Rb3OsBr2F6 (P-3m1) | r²SCAN | calculated band gap E_g: 2.0 eV
Cs2Zn3O4 (Ibam) | HSE | calculated band gap E_g: 3.7 eV
EuGa2I6 (R3) | HSE | calculated band gap E_g: 3.0 eV
CeP2O6F2 (P-3m1) | HSE | calculated band gap E_g: 3.1 eV
SrHg2CdF8 (I-4m2) | HSE | calculated band gap E_g: 4.0 eV
Rb3LaBi2Te6 (C2/m) | r2SCAN+rVV10 | calculated band gap E_g: 2.2 eV
C12H8ClNO2S2 (P-1) | HSE | calculated band gap E_g: 2.5 eV
Ca2MgBr6 (C2/m) | HSE | calculated band gap E_g: 5.4 eV
CaCo3(P2O7)2 (P21/c) | HSE | calculated band gap E_g: 4.7 eV
Pt2Sc2O7 (Fd-3m) | HSE | calculated band gap E_g: 3.6 eV
Rb3Nd2AcSe6 (C2/m) | HSE (remark: 4f levels left out) | calculated band gap E_g: 2.9 eV
Rb2Tl2Te3 (C2/m) | r2SCAN+rVV10 | calculated band gap E_g: 0.0 eV